Calculated properties

We ran vdW-DF-cx on a neutral In-on-La antisite (In_La) in La2NiIn10 (space group I4/mmm) (26-atom cell) (remark: doubtful) and found that its density of states within about 0.4 eV of the Fermi level is 0.386 states/eV per atom. When Pd5AuInBi (space group Immm) is calculated with MGGAC (remark: doubtful), the density of states within about 0.4 eV of the Fermi level is 0.394 states/eV per atom. We ran GGA-PBEsol on Sc substituting for Ni (14-fold site) in Ti3Ni4 (space group R-3) (1 in 16) and found that its density of states within about 0.4 eV of the Fermi level is 1.063 states/eV per atom. We ran HSE on La2Pd2Pt2AgGa3 (space group I212121) and found that its density of states within about 0.4 eV of the Fermi level is 0.462 states/eV per atom.